Formula & Symmetry & Case & Theory & Remark & Result & measured \\
\hline
ZnSiAs2 & R3m & at 3 GPa & HSE06 & - & electronic density of states near the Fermi level (within about 0.2 eV) 0.040 states/eV per atom & - \\
Sb2S2Se & R-3m & -0.75% biaxial strain in the (0001) plane & LDA & doubtful: it relaxed to a cell whose proportions differ from the given one's by over 8% & lowest Γ-point phonon frequency excluding acoustic modes (imaginary reported as negative) 64.40 1/cm & - \\
Ta3C2S & No. 194 & on the lattice of Ta3B2S & MS1 & - & electronic density of states near the Fermi level (within about 0.4 eV) 0.532 states/eV per atom & - \\
KNa2BP2 & No. 139 & - & r2SCANh & - & V/N 25.6 Å³/atom & - \\
CaTiIr2Ge & No. 119 & - & PBEsol & - & V/N 18.2 Å³/atom & - \\
Sc3CuO6 & No. 2 & +1.5% biaxial strain in the (010) plane & r2SCAN & - & longest center-to-vertex distance in the Sc coordination polyhedron 2.330 Å; out-of-plane strain normal to (010) -0.782 % & - \\
CuAl4Si & No. 166 & - & PET-OMat-S (machine-learned potential) & - & VRH shear modulus G 30.71 GPa; modulus of elasticity (Hill average) 81.72 GPa; c11 128.6 GPa; c12 62.01 GPa; c13 53.16 GPa; c33 129.9 GPa & - \\
La4Ti3O12 & No. 148 & +1.2% biaxial strain in the (11-20) plane & PBEsol & without LO-TO splitting & highest-frequency Γ mode without LO–TO splitting 735 1/cm & - \\
Ga5As4P & Imm2 & - & r2SCAN & doubtful & lowest Γ-point phonon frequency excluding acoustic modes (imaginary reported as negative) 68.73 1/cm & - \\
K2Ca2BiAs & No. 99 & - & AM05 & doubtful: it includes the strain energy of another functional's geometry & KCaAs–KCaBi mixing energy (P4/nmm endmembers as reference) 12.97 meV/atom & - \\
AlAsSiSe & No. 156 & - & rVV10 & - & calculated lowest direct band-gap energy E_dir 0.916 eV & - \\
In2SnCl2Br2 & No. 12 & - & r2SCAN+rVV10 & - & θ_D^el 114.2 K & - \\
TiNbN & No. 129 & - & r2SCAN+D3(BJ) & - & calculated E_gap 0.00 eV & - \\
Ag2RhCu & P4mm & - & MS1 & - & total magnetic moment per atom 0.18 μ_B/atom & - \\
LiZn2AlS4 & No. 121 & - & PET-MAD-S 1.6+D3(BJ) (machine-learned potential) & - & lowest Γ-point phonon frequency excluding acoustic modes (imaginary reported as negative) 102.0 1/cm & - \\
Ga3NP2 & No. 21 & on the lattice of Al3NP2 & HSE06 & - & calculated E_gap 0.97 eV & - \\
L21 ScAg2In & - & - & r2SCAN & - & dimensionless electron–phonon coupling λ_el-ph 0.332; electron MFP at 300 K 8.176 nm & - \\
ZrO2 & P42/nmc & +2% uniaxial strain along [001] & MS-B86bl & - & calculated lowest direct band-gap energy E_dir 4.532 eV & ZrO2 (tetragonal, P42/nmc): smallest direct gap = 5.87 eV (film, nanostructure, 5 nm layers in Al2O3 nanolaminate, Al2O3 absorption subtracted, optical transmission and reflection) \\
Al3P2As & No. 156 & -0.75% uniaxial strain along [1-100] & HSE06 & - & calculated lowest direct band-gap energy E_dir 3.274 eV & - \\
In3AlSbAs3 & No. 38 & - & LDA & - & calculated E_gap 0.00 eV & - \\
Ca3Al2GaSi2NbO14 & No. 5 & - & r2SCAN & - & static ε_r 17.2 & - \\
NiInBi & P63mc & - & HSE06 & - & calculated E_gap 0.00 eV & - \\
Ti4RhCu3 & P4mm & - & PBEsol & - & V/N 14.1 Å³/atom & - \\
CdHgBe5S7 & No. 160 & - & r2SCAN & - & V/N 17.2 Å³/atom & - \\